| Formula | Symmetry | System | Method | Remark | Largest single-site spin moment (m$_{max}$) [μ_B] | experiment |
|---|---|---|---|---|---|---|
| Ta$_{2}$CrCo$_{5}$B$_{2}$ | P4/mbm | - | DFT (PBE) | - | 2.230 | - |
| CrF$_{3}$ | R$\bar{3}$c | - | PBEsol+U | - | 2.860 | ordered moment = 3 μB (rhombohedral VF3 type, for Cr, neutron diffraction) |
| KCr$_{7}$O$_{12}$ | R$\bar{3}$ | - | r2SCAN meta-GGA | - | 3.010 | - |
| BiPFe$_{2}$O$_{6}$ | R3m | ferromagnetic (10$\bar{1}$1) sheets with alternating magnetization | DFT-LDA | - | 3.572 | - |
| Ru$_{4}$GeSi | P$\bar{6}$m2 | at a pressure of 6 GPa | DFT (PBE) | doubtful | 0.420 | - |
| CdMnSe$_{2}$ | C2/m | - | LAK | - | 4.360 | - |
| CsNaVO$_{3}$ | Cmcm | - | PBE+U | - | 1.070 | - |
| MgMn3Zn4O8 | Cm | - | PBE+U | - | 4.550 | - |
| Na$_{2}$Mn$_{6}$AgO$_{12}$ | P$\bar{3}$ | - | r2SCAN meta-GGA | - | 3.480 | - |
| Co2RhNiP2 | P-62m | - | vdW-DF-cx | - | 0.305 | - |
| Cr2OsO6 | P42/mnm | - | PBE+U | - | 2.890 | - |
| cubic SrVO3 | Pm-3m | spins ferromagnetic | LAK | doubtful | 1.044 | - |